tetragonal In<sub>6</sub>AsSb<sub>5</sub> (space group P4mm, tetragonal), neutral vacancy on the indium sublattice (next to 2 In and 4 Sb), 24-atom cell, chemical potentials of the pure elements; DFT-PBEsol (remark: doubtful); defect formation energy: 0.33 eV
K2Mg2Si2O7 (space group P-31m), neutral Si vacancy, 39-atom cell, from the pure elements; PET-OMat-S (machine-learned potential); defect formation energy: 13.67 eV
tetragonal MgRh<sub>2</sub>PtB (space group P4/mmm, tetragonal), neutral vacancy on the boron sublattice, 30-atom cell, chemical potentials of the pure elements; PET-MAD-S 1.6 (machine-learned potential); defect formation energy: 0.40 eV
Mg7In (space group C2/m), neutral In-on-Mg antisite (next to 2 In and 10 Mg), 32-atom cell, Mg-rich; DFT-PBEsol; defect formation energy: 0.12 eV